Computed values

* NaScAg2Cl6 [R3]: optPBE-vdW (remark: doubtful) bulk modulus 28 GPa
* BaVF6 [R-3m, no. 166]: SevenNet-l3i5 (machine-learned potential) bulk modulus 50 GPa
* Hf5Mo4 [P-3m1, no. 164]: r²SCAN bulk modulus 148 GPa
* Ti3Pd5 [P4/mmm, no. 123]: BEEF-vdW bulk modulus 150 GPa
* Zr2Ti2Hg [Cmmm, no. 65]: PBEsol bulk modulus 108 GPa
* SrCaP4 [C2, no. 5]: PBEsol bulk modulus 50 GPa
* In3N2Sb [P31m, no. 157]: PET-OMAD-S (machine-learned potential) bulk modulus 81 GPa
* PtIr2Si2 [P-3m1, no. 164]: r²SCAN bulk modulus 224 GPa
* TiCuNi3Al [Amm2, no. 38]: MACE-MPA-0 (machine-learned potential) bulk modulus 159 GPa
* CuAl2PS2 [I-4m2]: PET-MAD-S 1.6+D3(BJ) (machine-learned potential) bulk modulus 84 GPa
* Co2AgCu [I-4m2, no. 119]: EAM (force field) bulk modulus 137 GPa
* NiAgIn2 [P21/m, no. 11]: PBEsol bulk modulus 91 GPa
* HfTi3P2 [I4mm]: PET-OMat-S (machine-learned potential) bulk modulus 149 GPa
* LaPd3Ni2 [P6/mmm, no. 191]: N12 bulk modulus 137 GPa
* CsRbCd2SbP [P-3m1, no. 164], constrained to the CsRbZn2SbP lattice: PBEsol bulk modulus 40 GPa
* LaLuSb2 [P4/mmm, no. 123]: PBEsol bulk modulus 61 GPa
* ScAu6Zn [P4/mmm]: PBEsol bulk modulus 149 GPa
* Mg4LaIn3 [P4/mmm, no. 123]: HSE06 bulk modulus 45 GPa
* Sc3Ir2Cd3 [P-62m, no. 189]: MACE-MPA-0 (machine-learned potential) bulk modulus 93 GPa
* SrCaTi4O8 [Amm2]: MACE-MPA-0 (machine-learned potential) bulk modulus 178 GPa
* niobium metal [Fd-3m, no. 227]: PET-MAD-S 1.6 (machine-learned potential) bulk modulus 151 GPa [experimental value: Nb (Im-3m): bulk modulus 170.2 GPa (298 K, isothermal)]
* wurtzite gallium(III) antimonide: PET-MAD-S 1.6 (machine-learned potential) bulk modulus 49 GPa [experimental value: GaSb (F-43m): bulk modulus 56 GPa (polycrystal, 298 K)]
* BaCa3O4 [Pm-3m, no. 221], constrained to the SrCa3O4 lattice: SevenNet-l3i5 (machine-learned potential) bulk modulus 124 GPa
* GaAlPSb [Pmc21, no. 26]: PET-OMat-S (machine-learned potential) bulk modulus 59 GPa
* Fe2Ni9Ge [P4/mmm, no. 123]: PBEsol bulk modulus 220 GPa
* Mn2Cd5Ga [Pbam], on the lattice of Mn2Zn5Ga: r²SCAN bulk modulus 269 GPa
* MgNb2S4 [Pnnm, no. 58]: PET-OMat-S (machine-learned potential) bulk modulus 83 GPa
* Pt2Cu3 [R-3m, no. 166]: PET-OMat-S (machine-learned potential) bulk modulus 181 GPa
* Co2AgSi4 [R-3m, no. 166]: PET-OMat-S (machine-learned potential) bulk modulus 118 GPa
* Cs2K2Mg4Sb3As [I4mm]: HISS bulk modulus 20 GPa
* LaZnGa3 [I-4m2, no. 119]: PET-MAD-S 1.6 (machine-learned potential) bulk modulus 77 GPa
* V2WSi6 [C222, no. 21]: HSE06 bulk modulus 214 GPa